Calculated properties

| Formula | Space group | System | Functional | Remark | Result |
|---|---|---|---|---|---|
| BeAu4O6 | R-3m | on the lattice of BeCu4O6 | GGA-PBE | - | mean nearest-neighbor separation 1.852 Å; mean first-shell distance ⟨R⟩ for the Au site 2.089 Å |
| FeSe | - | freestanding sheet, -2% uniaxial strain along the shortest lattice vector | GGA-PBE | doubtful | mean nearest-neighbor separation 2.301 Å; separation of the outermost nuclei along the surface normal 2.817 Å; smallest first-neighbour distance of selenium 2.301 Å; longest Se bond length in the first coordination shell 2.318 Å; in-plane strain perpendicular to the loading direction 0.824 % |
| In2GaAlSe6 | - | sheet, +1.5% biaxial strain in its plane | GGA-PBEsol | - | mean nearest-neighbor separation 2.486 Å; separation of the outermost nuclei along the surface normal 3.569 Å; smallest first-neighbour distance of selenium 2.338 Å; longest Se bond length in the first coordination shell 2.714 Å |
| CoNiO4 | R-3m | -4.5% axial strain along [11-20] at fixed cross-section | PBE+D3(BJ) | - | mean nearest-neighbor separation 1.853 Å; smallest first-neighbour distance of cobalt 1.851 Å; longest Co bond length in the first coordination shell 1.871 Å |
| Ga5AlAs6 | P3m1 | same cell size and shape as Ga5AlP6 | GGA-PBE | - | mean nearest-neighbor separation 2.383 Å; mean distance between the arsenic site and the 4 closest atoms 2.384 Å |
| Tl4PbTe3 | I4/mcm | +2.25% biaxial (001) strain at constant perpendicular cell length | r²SCAN | - | mean nearest-neighbor separation 3.236 Å; smallest first-neighbour distance of thallium 3.205 Å; longest Tl bond length in the first coordination shell 3.787 Å |
| MoSeS | P-3m1 | +3.6% biaxial (0001) strain at constant perpendicular cell length | PBE+D3(BJ) | - | mean nearest-neighbor separation 2.472 Å; smallest first-neighbour distance of selenium 2.547 Å; longest Se bond length in the first coordination shell 2.547 Å |
| ZrTiH2 | Pmmm | +2% biaxial strain in the (010) plane, other dimensions held | GGA-PBE | - | mean nearest-neighbor separation 1.957 Å; smallest first-neighbour distance of titanium 1.922 Å; longest Ti bond length in the first coordination shell 1.922 Å |
| LuLaTe6 | - | freestanding sheet, strained -2.4% along both in-plane axes | GGA-PBEsol | - | mean nearest-neighbor separation 3.053 Å; separation of the outermost nuclei along the surface normal 9.322 Å; smallest first-neighbour distance of tellurium 2.972 Å; longest Te bond length in the first coordination shell 3.354 Å |
| TaO2 | - | freestanding sheet | GGA-PBE | - | mean nearest-neighbor separation 2.086 Å; separation of the outermost nuclei along the surface normal 2.241 Å; unit cell dimension a 3.048 Å; mean distance between the oxygen site and the 3 closest atoms 2.086 Å |
| WHfS2Te2 | P-6m2 | on the lattice of WMoS2Te2 | rev-vdW-DF2 | - | mean nearest-neighbor separation 2.618 Å; mean distance between the hafnium site and the 6 closest atoms 2.516 Å |
| Ni3Sn2Sb2 | C2/m | +2% biaxial (100) strain at constant perpendicular cell length | GGA-PBEsol | - | mean nearest-neighbor separation 2.611 Å; smallest first-neighbour distance of antimony 2.651 Å; longest Sb bond length in the first coordination shell 2.704 Å |